Calculated properties

CoAlO₃ in R-3; PBEsol; lowest optical-branch frequency at the BZ center (negative for an imaginary mode) 306.5 1/cm
Hf₅TiS₆ in P-62m; PET-OMAD-S (machine-learned potential); lowest optical-branch frequency at the BZ center (negative for an imaginary mode) 123.3 1/cm
orthorhombic BaTiO₃, +1.12% [100]/[001] shear strain; r2SCAN; lowest optical-branch frequency at the BZ center (negative for an imaginary mode) 153.0 1/cm; ⟨ε∞⟩ 5.250; long-wavelength index of refraction (isotropic average) 2.291 [observed: unstrained BaTiO3 (P4mm): electronic permittivity = 5.8 (square of refractive index); unstrained BaTiO3 (orthorhombic, Amm2): refractive index = 2.395 (at 589 nm, least principal value)]
Mg₃N₂ in P6₃/mmc, under biaxial strain of -2.25% in the (0001) plane, other dimensions fixed; SevenNet-0 (machine-learned potential); lowest optical-branch frequency at the BZ center (negative for an imaginary mode) 126.8 1/cm
Ti3CO8 in P1; HSE06; lowest optical-branch frequency at the BZ center (negative for an imaginary mode) 36.06 1/cm
Mg2Cd2ZnS5 in Imm2; PET-MAD-S 1.6 (machine-learned potential); lowest optical-branch frequency at the BZ center (negative for an imaginary mode) 46.01 1/cm; average κL at 300 K 9.492 W/mK; mean phonon thermal conductivity κph at 300 K, excluding phonon-isotope scattering 9.793 W/mK
Sc₂AlF₉ in P-3m1, -2.4% (0001) biaxial strain; r²SCAN+D3(BJ)-ATM; lowest optical-branch frequency at the BZ center (negative for an imaginary mode) -53.06 1/cm; ⟨ε∞⟩ 2.053; long-wavelength index of refraction (isotropic average) 1.433; ne − no 0.021
CuAgSO₄ in I-4; PBEsol; lowest optical-branch frequency at the BZ center (negative for an imaginary mode) 32.20 1/cm
InGaS₂Se in Cm, +2.25% (001) biaxial strain; PBEsol; lowest optical-branch frequency at the BZ center (negative for an imaginary mode) 27.38 1/cm
Si₃CSn₂ in Imm2, +0.75% (100) biaxial strain; PBEsol; lowest optical-branch frequency at the BZ center (negative for an imaginary mode) 59.62 1/cm
SrRhGa in P4/nmm, -0.75% (001) biaxial strain; MACE-MPA-0 (machine-learned potential); lowest optical-branch frequency at the BZ center (negative for an imaginary mode) 84.70 1/cm
BiO₂ in C2/c, uniaxial strain ε = -0.8% along [100]; PET-OMat-S (machine-learned potential); lowest optical-branch frequency at the BZ center (negative for an imaginary mode) 50.61 1/cm
CaCu2SiS4 in I-42m; r2SCAN; lowest optical-branch frequency at the BZ center (negative for an imaginary mode) 67.27 1/cm
Pd₂Ni in I4/mmm, uniaxial strain ε = +1% along [001]; PBEsol; lowest optical-branch frequency at the BZ center (negative for an imaginary mode) 129.6 1/cm
Ba₂ScO₃F in P4/nmm, uniaxial ε_[001] = -2.4%, ε⊥ = 0; r2SCAN; lowest optical-branch frequency at the BZ center (negative for an imaginary mode) 43.21 1/cm
KCd₂BO₃BrCl in R3; r2SCAN; lowest optical-branch frequency at the BZ center (negative for an imaginary mode) 25.77 1/cm
Al₂PAs in R-3m, +2.4% (0001) biaxial strain; PBEsol; lowest optical-branch frequency at the BZ center (negative for an imaginary mode) 79.21 1/cm
C49 HfSi₂ in Cmcm; SG4; lowest optical-branch frequency at the BZ center (negative for an imaginary mode) 116.6 1/cm
Li₂Sn₂BrCl₅ in P1; MACE-MPA-0 (machine-learned potential); lowest optical-branch frequency at the BZ center (negative for an imaginary mode) 35.41 1/cm
Cu2SnSiO6 in Pmm2, on the lattice of Cu2SnGeO6; HSE06+D3(BJ); lowest optical-branch frequency at the BZ center (negative for an imaginary mode) 23.85 1/cm
Ni₅Al₂ in R-3m; r2SCAN; lowest optical-branch frequency at the BZ center (negative for an imaginary mode) 135.1 1/cm
Li₂H₆PtO₆ in P-3; r²SCAN+D3(BJ); lowest optical-branch frequency at the BZ center (negative for an imaginary mode) 185.4 1/cm
AuSnSb in F-43m; r2SCAN; lowest optical-branch frequency at the BZ center (negative for an imaginary mode) 75.53 1/cm
iridarsenite (IrAs2) in P21/c; PBEsol; lowest optical-branch frequency at the BZ center (negative for an imaginary mode) 101.4 1/cm; average κL at 300 K 30.67 W/mK; mean phonon thermal conductivity κph at 300 K, excluding phonon-isotope scattering 30.80 W/mK
RbBiS2 in R3m; r2SCAN; lowest optical-branch frequency at the BZ center (negative for an imaginary mode) 44.85 1/cm; average κL at 300 K 1.374 W/mK; basal-plane (⊥ c) lattice thermal conductivity at T = 300 K 1.594 W/mK; κL,c(300 K) 0.932 W/mK; mean phonon thermal conductivity κph at 300 K, excluding phonon-isotope scattering 1.375 W/mK
CaNi₃ZnAl in P2/m, uniaxial strain ε = -0.5% along [100]; r2SCAN; lowest optical-branch frequency at the BZ center (negative for an imaginary mode) 123.9 1/cm
Ca₄TeSeF₄ in Cmmm, +1% (001) biaxial strain; PET-OMAD-S (machine-learned potential); lowest optical-branch frequency at the BZ center (negative for an imaginary mode) -26.85 1/cm
D019 Mn₃Ge, uniaxial strain ε = -1.5% along [0001]; HSE06; lowest optical-branch frequency at the BZ center (negative for an imaginary mode) 91.60 1/cm
rutile SnO₂ in P4₂/mnm, +0.75% (100) biaxial strain; r2SCAN; lowest optical-branch frequency at the BZ center (negative for an imaginary mode) 124.0 1/cm
W₈NbMo in P-1, -4.5% (001) biaxial strain; PBEsol; lowest optical-branch frequency at the BZ center (negative for an imaginary mode) 137.3 1/cm
MgHg2Te3 in Imm2, at 6 GPa; HSE06; lowest optical-branch frequency at the BZ center (negative for an imaginary mode) 14.36 1/cm
BAl₄As₄Sb in I-4m2; r2SCAN; lowest optical-branch frequency at the BZ center (negative for an imaginary mode) 61.61 1/cm